crystal, system, theory, d(P–Ga) at the TS (bond formed) [angstrom], d(H–As) at the TS (bond formed) [angstrom], d(P–H) at the TS (bond cleaved) [angstrom], lower bound on the imaginary frequency of the transition state [cm^-1]
clean GaAs(110), "reaction PH3(g) → PH2* + H* (dissociative adsorption; PH2 goes to the Ga atom and H to the As atom) at two bonded surface atoms (bare Ga and bare As), 1.35 nm² cell", r²SCAN+rVV10, 2.37, 1.74, 1.83, 865